According to spin-polarized r2SCAN+rVV10 on geometries relaxed without spin, a ferroelectric Pca2_1 Hf₀.₅Zr₀.₅O₂(001) film sandwiched between O-terminated IrO₂(100) electrodes under short-circuit conditions (8 cation planes thick, ordered alloy, rutile IrO2 strained to fit the film, abrupt single-domain model, polarization counted from cubic fluorite, with 1/2 N added for each outermost cation at its top interface, polarized away from the top interface) (remark: not checked against measurements; an electrode reconstructed; the reference film became distorted at an interface; includes any change in the interface's reconstruction) has an energy relative to the stoichiometric interface (N₂ reference at 0 K, uncorrected) of 2.02 eV per N added.

At the RPBE on r2SCAN+rVV10 geometries level, the short-circuited Ru/wz-Al₀.₆₇Sc₀.₃₃N/Ru heterostructure with all layers (0001)-oriented (8 cation planes thick, ordered alloy with zigzag chains of the rarer cation, hcp Ru strained to fit the film, abrupt single-domain model, with 1 N added for each outermost cation at its top interface, polarized away from the top interface) (remark: not checked against measurements; includes any change in the interface's reconstruction) shows an energy relative to the stoichiometric interface (N₂ reference at 0 K, uncorrected) of 0.97 eV per N added.